- aqueous complex formation ([Co(C2H8N2)2(H2O)2]^2+ + C2H8N2 = [Co(C2H8N2)3]^2+ + 2 H2O), ligand, in any protonation state: ethylenediamine: PBE0-D3(BJ)/SMD//B3LYP-D4 with 12 explicit outer waters (remark: the same calculation in ωB97M-V/SMD missed its lab check; the method's mean absolute error on like measurements is 3.3 log units; a structure keeps a stray imaginary mode) log10 of the binding constant at 25 °C 4.7
- (Sr, Hf)-codoped w-AlN with Sr on 8.33% and Hf on 8.33% of cation sites, zero external stress, single Al40Sr4Hf4N48 SQS cell, concerted ferroelectric switching via layered hexagonal geometry: HSE06 on r2SCAN+rVV10 geometries computed band gap (at the transition state) 3.35 eV